r²SCAN+U predicts that LiMgNiMoO4 [I-4m2, tetragonal] has a maximum local magnetic moment of 1.70 μB, a volume magnetization μ0M of 0.00 T and an energy advantage of parallel spin alignment over the best alternative arrangement of -100 meV per magnetic atom.
HSE predicts that MgNi7Co2O8(BO3)2 [P2/m, monoclinic] (remark: the magnetic order is undecided) has a maximum local magnetic moment of 2.96 μB, a volume magnetization μ0M of 0.10 T and an energy advantage of parallel spin alignment over the best alternative arrangement of -53 meV per magnetic atom.
r²SCAN+rVV10 predicts that BiNbSb2Te6 [P1, triclinic] (remark: the magnetic order is undecided) has a maximum local magnetic moment of 0.63 μB, a volume magnetization μ0M of 0.02 T, a magnitude of the spin polarisation of the Fermi-level density of states of 36 % and an energy advantage of parallel spin alignment over the best alternative arrangement of 3 meV per magnetic atom.
r²SCAN+U+rVV10 predicts that MnNbPO2(PO4) [P21/c, monoclinic] (remark: the magnetic order is undecided) has a maximum local magnetic moment of 4.20 μB, a volume magnetization μ0M of 0.23 T and an energy advantage of parallel spin alignment over the best alternative arrangement of -2 meV per magnetic atom.
r²SCAN predicts that Mn2PtAl [I4/mmm, tetragonal] has a maximum local magnetic moment of 3.80 μB, a volume magnetization μ0M of 0.00 T, a magnitude of the spin polarisation of the Fermi-level density of states of 0.00 % and an energy advantage of parallel spin alignment over the best alternative arrangement of -62 meV per magnetic atom.
GGA-PBEsol gives FePd2Se2 [Ibam, orthorhombic] a maximum local magnetic moment of 0.71 μB, a volume magnetization μ0M of 0.00 T, a magnitude of the spin polarisation of the Fermi-level density of states of 0.00 % and an energy advantage of parallel spin alignment over the best alternative arrangement of -6 meV per magnetic atom.
r²SCAN+U+rVV10 predicts that ordered MnSn0.5Si0.5O3 [Cmmm, orthorhombic] has a maximum local magnetic moment of 4.13 μB, a volume magnetization μ0M of 0.00 T and an energy advantage of parallel spin alignment over the best alternative arrangement of -37 meV per magnetic atom.
r²SCAN predicts that Bi2MnFeO6 [P1] (remark: the magnetic order is undecided) has a maximum local magnetic moment of 3.77 μB, a volume magnetization μ0M of 0.38 T and an energy advantage of parallel spin alignment over the best alternative arrangement of -112 meV per magnetic atom.